formula & system & functional & remark & transition-state energy (relative to the separated reactants) [eV] & activation barrier (from the adsorbed state) [eV] & reaction energy (from the separated reactants to the adsorbed products) [eV] & reaction energy (from the separated reactants to the separated products) [eV] \\
\hline
amorphous SiO2 with 4.1 OH per nm² & reaction [C6H5O]* + MoCl5 → Cl* + [C6H5O]MoCl4 at a full inhibitor layer of phenol (bound by phenol + OH* → C6H5O* + H2O; 4.1 per nm²), 1.45 nm² cell & HSE06-D3(BJ)//r2SCAN+rVV10 & not checked against measurements; one patch of a glass that a learned potential made; the slab has a lower form & 2.08 & 2.86 & 0.10 & 0.71 \\